Calculated properties

[r2SCAN] Ca6Ag5Ge (space group Cmmm): intensity reflection coefficient at 450 nm = 47 %, intensity reflection coefficient at 550 nm = 63 %, intensity reflection coefficient at 633 nm = 70 %, intensity reflection coefficient at 650 nm = 70 %
[r2SCAN] Ba3 O9 Sc2 Te1 (space group P63mc): density-of-states mass of conduction electrons = 0.97 mₑ, effective density of states in the conduction band at 300 K = 2.4e+19 per cm³, ΔE to next CB = 0.15 eV, effective mass of holes = 2.4 mₑ, density of states effective mass of holes = 2.1 mₑ, effective DOS Nv (T = 300 K) = 7.9e+19 per cm³
[r2SCAN] Cs1 F6 Ge1 Tl1 (space group P312): Cs 5p orbital occupancy per atom = 6.0, barycentre of the filled part of the Cs 5p band referenced to the valence band edge Ev = -5.46 eV, Tl 6s orbital occupancy per atom = 1.9, barycentre of the filled part of the Tl 6s band referenced to the valence band edge Ev = -1.57 eV, Tl 6p orbital occupancy per atom = 0.3, barycentre of the filled part of the Tl 6p band referenced to the valence band edge Ev = -2.94 eV
[r2SCAN] Ir1 La1 Zn11 (space group C2/m): ε″ (interband, 0.5 eV) = 108, ε″ (interband, 0.75 eV) = 70, ε″ (interband, 1 eV) = 49, ε″ (interband, 1.25 eV) = 39, ε″ (interband, 1.5 eV) = 32, ε″ (interband, 2 eV) = 20
[r2SCAN] Fe1 Mo1 Ta2 (space group P4/mmm): calculated Eg = 0.00 eV
[r2SCAN] ScTiFe2 (space group P4/mmm): unsigned quadrupole coupling constant (QCC) of Ti = 17.6 MHz, highest ν_NQR(Ti) = 3.77 MHz, principal EFG component Vzz at the Fe site = 2.12 ×10²¹ V/m², electric field gradient asymmetry η at the iron nucleus = 0.00
[r2SCAN] Ca2YTcO6 (space group P21/c): shortest Tc–O bond length = 1.95 angstrom, shortest Y–O bond length = 2.20 angstrom, shortest Ca–O bond length = 2.33 angstrom
[r2SCAN] Pd4 Si1 (space group Fdd2): Fermi-level density of states = 0.45 per eV per atom
[r2SCAN] Ag1 Rh1 S2 (space group P3m1): formation energy relative to the convex hull = 60 meV/atom, cohesive energy (E_coh) = 3.96 eV atom⁻¹, mass per unit volume = 6.29 g/cm^3
[r²SCAN+rVV10] Ir2 Nb1 Te6 (space group C2/m): electronic density of states N(EF) with SO coupling = 0.47 per eV per atom
[r2SCAN] Ba4 Ge1 O1 (space group C2/c): Ba 5p orbital occupancy per atom = 5.9, band center ε_5p − EF of occupied Ba states = -14.21 eV, Ge 4s orbital occupancy per atom = 1.8, band center ε_4s − EF of occupied Ge states = -7.21 eV, Ge 4p orbital occupancy per atom = 4.2, band center ε_4p − EF of occupied Ge states = -0.96 eV
[r²SCAN+rVV10] Au3 Sb2 Sn2 (space group C2/m): formation energy = -0.04 eV atom⁻¹
[r2SCAN] Al1 Au4 La1 Sc2 (space group R-3m): electronic density of states N(EF) with SO coupling = 0.44 per eV per atom
[r2SCAN] La2 O12 Se3 (space group R-3c): La 5d orbital occupancy per atom = 1.0, barycentre of the filled part of the La 5d band referenced to the valence band edge Ev = -2.85 eV, La 4f orbital occupancy per atom = 0.2, barycentre of the filled part of the La 4f band referenced to the valence band edge Ev = -1.81 eV, Se 4p orbital occupancy per atom = 1.3, barycentre of the filled part of the Se 4p band referenced to the valence band edge Ev = -4.92 eV
[r²SCAN+rVV10] C13H13AgN4O4S (space group P-1): electron effective mass at 27° from [1−10] = 31 mₑ
[HSE06] C10H10OS (space group P-1): calculated direct gap Eg^dir = 4.81 eV, calculated energy gap including spin-orbit interaction = 4.76 eV
[r2SCAN] Sc3ZnAl3Ge2 (space group P-62m): avg. Im ε_inter for λ from 800 to 2500 nm = 27
[r2SCAN] O6 Tl2 U1 Zr1 (space group Fm-3m): Tl 6s orbital occupancy per atom = 1.8, barycentre of the filled part of the Tl 6s band referenced to the valence band edge Ev = -3.05 eV, Tl 6p orbital occupancy per atom = 0.5, barycentre of the filled part of the Tl 6p band referenced to the valence band edge Ev = -3.56 eV, U 6d orbital occupancy per atom = 1.8, barycentre of the filled part of the U 6d band referenced to the valence band edge Ev = -4.56 eV
[r²SCAN+U] LiCo(SO4)(OH) (space group P21/c): O 2p orbital occupancy per atom = 5.0, barycentre of the filled part of the O 2p band referenced to the valence band edge Ev = -4.00 eV
[r²SCAN+U] Fe1 K1 Mo2 O8 (space group C2/c): elastic tensor component C46 = -6.8 GPa
[r2SCAN] Co1 Cr1 Ga1 Ru1 (space group F-43m): volume scaling exponent of the magnetic moment = 1.80, K = 200 GPa
[r2SCAN] K2 La1 O15 Ta5 (space group P4/mbm): energy separation between the two highest valence bands = 0.00 eV
[r2SCAN] Yb5Ru19P12 (space group P-62m): cell volume per atom = 14.7 A^3/atom
[r2SCAN] In1 Rh1 Zn2 (space group I-4m2): ε″ (interband, 3 eV) = 19, ε″ (interband, 5 eV) = 13
[r2SCAN] La1 Mg7 Zn5 (space group Imm2): elastic tensor component C11 = 97.7 GPa, elastic tensor component C12 = 34.2 GPa, elastic tensor component C13 = 29.8 GPa, elastic tensor component C22 = 119 GPa, elastic tensor component C23 = 14.2 GPa, elastic tensor component C33 = 124 GPa
[r²SCAN+rVV10] C8H12Br2O (space group P-1): shortest C–H bond length = 1.09 angstrom, shortest C–O bond length = 1.44 angstrom, shortest C–Br bond length = 1.99 angstrom
[r2SCAN] Cu1 Hf1 Pt2 (space group P4/mmm): Fermi-level DOS projected onto Hf 5d orbitals (per eV per Hf atom) = 0.29, Fermi-level DOS projected onto Pt 5d orbitals (per eV per Pt atom) = 0.11, Fermi-level DOS projected onto Cu 3d orbitals (per eV per Cu atom) = 0.034
[r2SCAN] Pd1 Pt4 W1 (space group Pmmm): bulk modulus B0 = 268 GPa
[r2SCAN] ScTaAl4 (space group F-43m): G-modulus = 104 GPa, E = 246 GPa, transverse contraction ratio = 0.18, mass per unit volume = 5.58 g/cm^3, K = 127 GPa, universal anisotropy factor AU = 0.02
[r2SCAN] Ag2 Au6 In1 (space group C2/m): Fermi-level density of states = 0.27 per eV per atom
[r²SCAN+SOC] Br8 Cs2 Pb3 (space group C2/m): bandgap (r2SCAN, SOC included) = 2.94 eV
[r2SCAN] Pd3 Rb2 S4 (space group Fddd): calculated direct gap Eg^dir = 1.57 eV